Q: What does r²SCAN+rVV10 give for HfAg$_{4}$Te$_{4}$ (I$\bar{4}$2m)?
A: The volume is 30.7 Å³ per atom.